DFT results

| Crystal | Symmetry | Method | Result |
|---|---|---|---|
| Sr3Mg2Cu2P4 | P-3m1, no. 164 | r²SCAN shifted to the HSE06 gap | refractive index at 589 nm (across c) 3.70; refractive index at 589 nm (along c) 3.20 |
| Na3Ba3BiAs2 | P-62m, no. 189 | r²SCAN+rVV10 shifted to the HSE06 gap | refractive index at 589 nm (across c) 3.80; refractive index at 589 nm (along c) 3.39 |
| LaY2PuO8 | Cmmm, no. 65 | r²SCAN shifted to the HSE06 gap | refractive index at 589 nm (along a) 2.50; refractive index at 589 nm (along b) 2.17; refractive index at 589 nm (along c) 2.34 |
| RbSbTe2 | R-3m, no. 166 | r²SCAN+rVV10 shifted to the HSE06 gap | refractive index at 589 nm (across c) 5.31; refractive index at 589 nm (along c) 3.66 |